DFT results

CsSnBr₂Cl (P4/mmm, #123) / r²SCAN+rVV10 with independent particles and HSE06's gap, where absorption reaches 1 per μm / photon energy at α = 1 × 10⁴ cm⁻¹ 0.77 eV
KAgTe (P4/nmm) / r²SCAN+rVV10 with independent particles and r²SCAN+rVV10's gap, where absorption reaches 1 per μm / photon energy at α = 1 × 10⁴ cm⁻¹ 1.36 eV
zinc telluride (ZnTe) (F-43m, #216) / r²SCAN+rVV10 with independent particles and r²SCAN+rVV10's gap, where absorption reaches 1 per μm / photon energy at α = 1 × 10⁴ cm⁻¹ 1.88 eV
Na2LiAuSe2 (Ibam) / an independent-particle absorption spectrum (r²SCAN, shifted to HSE06's gap) (remark: by direct transitions alone, 0.60 eV above the indirect gap) / photon energy at α = 1 × 10⁴ cm⁻¹ 3.65 eV
cristobalite-like GeSe2 (I-42d) / r²SCAN+rVV10 with independent particles and r²SCAN+rVV10's gap, where absorption reaches 1 per μm (remark: by direct transitions alone, 0.54 eV above the indirect gap) / photon energy at α = 1 × 10⁴ cm⁻¹ 2.34 eV
BaGe(AsO₄)₂ (C2/m, #12) / r²SCAN with independent particles and HSE06's gap, where absorption reaches 1 per μm (remark: by direct transitions alone, 0.28 eV above the indirect gap) / photon energy at α = 1 × 10⁴ cm⁻¹ 5.36 eV
K₂TeI₂Cl₄ (I4/m, #87) / an independent-particle absorption spectrum (r²SCAN, shifted to HSE06's gap) (remark: by direct transitions alone, 0.26 eV above the indirect gap) / photon energy at α = 1 × 10⁴ cm⁻¹ 2.85 eV
tin(II) tungstate (SnWO₄) (I4₁/a, #88) / r²SCAN with independent particles and HSE06's gap, where absorption reaches 1 per μm (remark: by direct transitions alone, 0.17 eV above the indirect gap) / photon energy at α = 1 × 10⁴ cm⁻¹ 3.39 eV
As₃Se₄I (R3m, #160), gap: HSE06, wavelength: 589, thickness: 100 / PBE+D3 with independent particles and HSE06's gap, where absorption reaches 1 per μm / photon energy at α = 1 × 10⁴ cm⁻¹ 0.85 eV
TaO(PO4) (Pnma) / r²SCAN with independent particles and HSE06's gap, where absorption reaches 1 per μm / photon energy at α = 1 × 10⁴ cm⁻¹ 4.65 eV
K₃P₄F₃ (P2/m, #10) / r²SCAN+rVV10 with independent particles and HSE06's gap, where absorption reaches 1 per μm (remark: by direct transitions alone, 0.22 eV above the indirect gap) / photon energy at α = 1 × 10⁴ cm⁻¹ 1.45 eV
InGa₂Se₃ (C2/m, #12) / r²SCAN with independent particles and rev-vdW-DF2's gap, where absorption reaches 1 per μm / photon energy at α = 1 × 10⁴ cm⁻¹ 1.35 eV
InSiTe₃ (P-31m, #162) / an independent-particle absorption spectrum (r²SCAN, shifted to HSE06's gap) (remark: by direct transitions alone, 0.65 eV above the indirect gap) / photon energy at α = 1 × 10⁴ cm⁻¹ 1.46 eV
barium hafnium sulfide (BaHfS₃) (P6₃mc, #186), gap: HSE06, wavelength: 589, thickness: 500 / r²SCAN with independent particles and HSE06's gap, where absorption reaches 1 per μm / photon energy at α = 1 × 10⁴ cm⁻¹ 1.10 eV
antifluorite rubidium(I) oxide (Fm-3m, #225) / r²SCAN with independent particles and HSE06's gap, where absorption reaches 1 per μm (remark: by direct transitions alone, 0.68 eV above the indirect gap) / photon energy at α = 1 × 10⁴ cm⁻¹ 3.36 eV
Li₂Ge₃ON₄ (Cm, #8) / r²SCAN+rVV10 with independent particles and HSE06's gap, where absorption reaches 1 per μm (remark: by direct transitions alone, 0.28 eV above the indirect gap) / photon energy at α = 1 × 10⁴ cm⁻¹ 3.42 eV
rock-salt caesium fluoride, gap: own, wavelength: 589, thickness: 500 / r²SCAN with independent particles and r²SCAN's gap, where absorption reaches 1 per μm (remark: by direct transitions alone, 0.38 eV above the indirect gap) / photon energy at α = 1 × 10⁴ cm⁻¹ 6.52 eV
SrSnSeS (Pmm2, #25), gap: own, wavelength: 589, thickness: 500 / r²SCAN with independent particles and r²SCAN+rVV10's gap, where absorption reaches 1 per μm / photon energy at α = 1 × 10⁴ cm⁻¹ 0.51 eV
TiNbSbO₆ (P2₁/c, #14) / r²SCAN with independent particles and HSE06's gap, where absorption reaches 1 per μm (remark: by direct transitions alone, 0.22 eV above the indirect gap) / photon energy at α = 1 × 10⁴ cm⁻¹ 3.34 eV
NaB5C (Pnma) / r²SCAN+rVV10 with independent particles and HSE06's gap, where absorption reaches 1 per μm (remark: 1.12 eV above the gap) / photon energy at α = 1 × 10⁴ cm⁻¹ 3.43 eV
CdTc₂O₇S (P3m1, #156) / r²SCAN with independent particles and HSE06's gap, where absorption reaches 1 per μm (remark: by direct transitions alone, 0.06 eV above the indirect gap) / photon energy at α = 1 × 10⁴ cm⁻¹ 3.35 eV
CsCuCdI₆ (P2, #3) / r²SCAN+rVV10 with independent particles and HSE06's gap, where absorption reaches 1 per μm (remark: by direct transitions alone, 0.03 eV above the indirect gap) / photon energy at α = 1 × 10⁴ cm⁻¹ 1.80 eV
rubidium tin triiodide (RbSnI₃) (R3c, #161) / r²SCAN+rVV10 with independent particles and HSE06's gap, where absorption reaches 1 per μm / photon energy at α = 1 × 10⁴ cm⁻¹ 1.22 eV
zinc aluminum selenide (ZnAl₂Se₄) (Pmm2, #25), gap: HSE06, wavelength: 589, thickness: 500 / r²SCAN with independent particles and HSE06's gap, where absorption reaches 1 per μm (remark: 0.95 eV above the gap) / photon energy at α = 1 × 10⁴ cm⁻¹ 3.07 eV